Formula & Space group & System & Method & Remark & Result \\
\hline
TiAuNiGa & F-43m & on the lattice of TiPdNiGa & r²SCAN & - & near-Fermi-level density of states (DOS, window half-width ≈ 0.2 eV) 0.543 states/eV per atom; Fermi-surface average of v$_F$ 4.311 10⁵ m/s; largest local spin magnetic moment μ$_{spin}$ 0.000 μ_B \\
trigonal Ni$_2$AgIn$_2$ & P3m1, trigonal & - & r²SCAN & - & near-Fermi-level density of states (DOS, window half-width ≈ 0.2 eV) 0.546 states/eV per atom \\
tetragonal ScTa$_2$Ga$_4$ & I4/mmm, tetragonal & - & r²SCAN & - & near-Fermi-level density of states (DOS, window half-width ≈ 0.2 eV) 0.352 states/eV per atom \\
tetragonal Pb$_2$HgSSe$_2$ & I4mm, tetragonal & - & r²SCAN & - & near-Fermi-level density of states (DOS, window half-width ≈ 0.2 eV) 0.127 states/eV per atom \\
Au2CuGa4 & C2/m & at 1 GPa & mBEEF & - & near-Fermi-level density of states (DOS, window half-width ≈ 0.2 eV) 0.309 states/eV per atom \\
tetragonal MoPdNi$_2$Ge$_2$ & P4mm, tetragonal & +5.4% shear deformation between [110] and [001] & BLYP & - & near-Fermi-level density of states (DOS, window half-width ≈ 0.2 eV) 0.827 states/eV per atom \\
tetragonal Cu$_4$Ge & P4/nbm, tetragonal & - & r2SCAN+SOC & doubtful & near-Fermi-level density of states (DOS, window half-width ≈ 0.2 eV) 0.247 states/eV per atom \\
V4Mo3Ni & P4/mmm & - & optB86b-vdW+SOC & - & near-Fermi-level density of states (DOS, window half-width ≈ 0.2 eV) 1.100 states/eV per atom; largest local spin magnetic moment μ$_{spin}$ 0.241 μ_B; maximum absolute site-resolved orbital moment m$_{orb}$ 0.011 μ_B \\
tetragonal Ca$_3$ScAu$_4$ & P4/mmm, tetragonal & - & r²SCAN & - & near-Fermi-level density of states (DOS, window half-width ≈ 0.2 eV) 0.673 states/eV per atom \\
cubic AlTe & Fm$\bar{3}$m, cubic & - & AM05 & - & near-Fermi-level density of states (DOS, window half-width ≈ 0.2 eV) 0.426 states/eV per atom; Fermi-surface average of v$_F$ 10.29 10⁵ m/s \\
Ga2Mg5Bi & I4/mmm & +1.6% biaxial strain in the (001) plane, other dimensions held & v2-sregTM & - & near-Fermi-level density of states (DOS, window half-width ≈ 0.2 eV) 0.412 states/eV per atom \\
Y2C electride & R-3m & +1.12% shear strain between [11-20] and [0001] & mBEEF & - & near-Fermi-level density of states (DOS, window half-width ≈ 0.2 eV) 0.697 states/eV per atom; Fermi-surface average of v$_F$ 2.129 10⁵ m/s \\
Hg2ZnSb2 & P3m1 & -1% biaxial strain in the (0001) plane & LDA & - & near-Fermi-level density of states (DOS, window half-width ≈ 0.2 eV) 0.446 states/eV per atom \\
tetragonal InBi & P4/nmm, tetragonal & - & r²SCAN & doubtful: the k-mesh, or the interpolation on it, may be too coarse & near-Fermi-level density of states (DOS, window half-width ≈ 0.2 eV) 0.233 states/eV per atom; Fermi-surface average of v$_F$ 6.129 10⁵ m/s \\
hexagonal NbAu$_2$ & P6/mmm, hexagonal & (11$\bar{2}$0) biaxial strain, ε = -3% & rev-vdW-DF2 & - & near-Fermi-level density of states (DOS, window half-width ≈ 0.2 eV) 0.324 states/eV per atom; strain energy 39.61 meV atom⁻¹; average in-plane stress (tensile positive) -13.22 GPa \\
rhombohedral Ti$_3$NbC$_2$N$_2$ & R3m, rhombohedral & uniaxial ε_[11$\bar{2}$0] = -4.5%, ε$_⊥$ = 0 & PBEsol & - & near-Fermi-level density of states (DOS, window half-width ≈ 0.2 eV) 0.342 states/eV per atom; strain energy 37.43 meV atom⁻¹; uniaxial stress (tension positive) -28.26 GPa \\
SnReSe4 & P2/m & - & r2SCAN+rVV10 & - & near-Fermi-level density of states (DOS, window half-width ≈ 0.2 eV) 0.485 states/eV per atom; spin polarisation of the electronic states near the Fermi level 5.69 %; largest local spin magnetic moment μ$_{spin}$ 1.774 μ_B \\
tetragonal Ti$_4$CrMoFe$_2$ & P4/mmm, tetragonal & - & r²SCAN & doubtful: the cells may be in different spin or electronic states, so their differences needn't come from the stated change & near-Fermi-level density of states (DOS, window half-width ≈ 0.2 eV) 0.958 states/eV per atom; polycrystalline shear modulus in the Voigt-Reuss-Hill approximation 72.83 GPa; E$_{Hill}$ 193.5 GPa; C11 286.0 GPa; C12 163.4 GPa; C13 122.7 GPa \\
tetragonal Ru$_4$CuGa$_5$ & P4/mmm, tetragonal & - & r2SCAN+SOC & - & near-Fermi-level density of states (DOS, window half-width ≈ 0.2 eV) 0.578 states/eV per atom \\
Lu4Co2NiZn & R-3m & on the lattice of Sc4Co2NiZn & PBEsol & - & near-Fermi-level density of states (DOS, window half-width ≈ 0.2 eV) 0.623 states/eV per atom; polycrystalline shear modulus in the Voigt-Reuss-Hill approximation 59.97 GPa; E$_{Hill}$ 160.4 GPa; C11 248.6 GPa; C12 128.3 GPa; C13 118.3 GPa \\
ZnHg2SSe2 & P3m1 & at 3 GPa & PBEsol+D3(BJ) & - & near-Fermi-level density of states (DOS, window half-width ≈ 0.2 eV) 0.421 states/eV per atom \\
orthorhombic Ti$_2$Pt$_3$ & Cmcm, orthorhombic & lattice parameters set to Ti$_2$Ni$_3$ values & r²SCAN & - & near-Fermi-level density of states (DOS, window half-width ≈ 0.2 eV) 0.582 states/eV per atom \\
HfIr6Sn & P4/mmm & - & M06-SX & - & near-Fermi-level density of states (DOS, window half-width ≈ 0.2 eV) 0.318 states/eV per atom \\
orthorhombic Ta$_3$W$_2$Mo$_3$ & Pmmm, orthorhombic & +2% biaxial strain parallel to (001), zero out-of-plane strain & r²SCAN & - & near-Fermi-level density of states (DOS, window half-width ≈ 0.2 eV) 0.521 states/eV per atom; strain energy 23.76 meV atom⁻¹; average in-plane stress (tensile positive) 11.18 GPa \\